Calculated properties

Formula  Symmetry  Functional  Remark  Result
Br4CeCs2I2  I4/mmm  DFT-HSE06  -  calculated smallest direct gap 2.21 eV; calculated band gap in the presence of spin-orbit coupling 1.73 eV; calculated direct gap Eg,dir with spin-orbit coupling included 1.92 eV
In2NbO8Pa  Cmmm  DFT-HSE06  -  calculated smallest direct gap 4.20 eV; calculated band gap in the presence of spin-orbit coupling 4.07 eV; calculated direct gap Eg,dir with spin-orbit coupling included 4.07 eV
Br7Cs2Cu  I4/mmm  DFT-HSE06  -  calculated smallest direct gap 1.16 eV; calculated band gap in the presence of spin-orbit coupling 1.14 eV
Li2N4NpPu  I-4m2  DFT-r2SCAN  -  calculated smallest direct gap 0.47 eV; calculated band gap in the presence of spin-orbit coupling 0.10 eV
MgCo2Mn2O8  Imm2  DFT-HSE06  -  calculated smallest direct gap 3.30 eV
FeO6TaZn2  P21/m  DFT-HSE06  -  calculated smallest direct gap 3.78 eV; calculated band gap in the presence of spin-orbit coupling 3.74 eV
BiRbS3Zn  P21/m  DFT-HSE06  -  calculated smallest direct gap 2.99 eV; calculated band gap in the presence of spin-orbit coupling 2.08 eV; calculated direct gap Eg,dir with spin-orbit coupling included 2.25 eV
apatite-type BrO12Sr5V3  -  DFT-r2SCAN  -  calculated smallest direct gap 4.25 eV
C15H19ClN2Pd  P-1  DFT-HSE06  -  calculated smallest direct gap 3.44 eV; calculated band gap in the presence of spin-orbit coupling 3.41 eV
Fe2(SO4)3  P21/c  DFT-HSE06  -  calculated smallest direct gap 3.69 eV
IrAsS  Pmn21  DFT-r2SCAN  -  calculated smallest direct gap 1.74 eV; calculated band gap in the presence of spin-orbit coupling 1.05 eV
AgAlCl4  I-4  DFT-HSE06  -  calculated smallest direct gap 5.32 eV; calculated band gap in the presence of spin-orbit coupling 5.11 eV
F8KPbRb2  P2/m  DFT-HSE06  -  calculated smallest direct gap 4.10 eV; calculated band gap in the presence of spin-orbit coupling 4.07 eV
NiO12S2  P-1  DFT-HSE06  -  calculated smallest direct gap 0.81 eV
CoH8Li2Pm  P-3m1  DFT-HSE06  4f levels left out  calculated smallest direct gap 2.78 eV
K2PaSe6Sm2  C2/m  DFT-HSE06  4f levels left out  calculated smallest direct gap 2.03 eV